compound & symmetry & functional & highest Γ-point phonon frequency of the simulation cell [1/cm] \\
\hline
Ca3SeSiC2 & Cmmm & vdW-DF-C09 & 1087 \\